First-principles data

LiSb2O3I in P321 was studied in r²SCAN+rVV10, where its V/N equals 21.2 A^3/atom.